Computed values

According to SevenNet-0 (machine-learned potential), intermetallic Ti2CuAl8 in P4/mmm has a mean atomic volume of 16 Å3/atom.
At the LDA (VWN) level, ordered Mg0.5Hg0.5S in R3m (using the MgCdS2 cell parameters) shows a calculated bandgap energy of 0.6 eV.
According to r2SCAN meta-GGA, BaF6Si in Fm-3m (ε_biax = +4.5% in the (001) plane, all other strains zero) has an average nearest-neighbour interatomic distance of 1.815 angstrom, a shortest Si–neighbor distance in the first coordination shell of 1.701 angstrom and a distance from silicon to the furthest atom in its first coordination sphere of 1.709 angstrom.
According to DFT (PBEsol), the magnesium silver zinc selenide MgAgZn2Se4 in I-42m has a mean atomic volume of 24 Å3/atom.
According to HSE06+D3(BJ), ordered ZrS1.5Se0.5 in C2/m has a calculated Eg (direct) of 1.283 eV and a mh* (harmonic average over directions) of 0.458 m_e.
According to HSE06 hybrid DFT, Rb2K2Ag2AsP in Pm has a ΔEf of -0.4 eV atom⁻¹.
According to HSE06 hybrid DFT, AlGa3N3P in Pm has a calculated bandgap energy of 0.7 eV.
At the DFT (PBEsol) level, AcHgIO6 in P312 shows a calculated bandgap energy of 1.5 eV.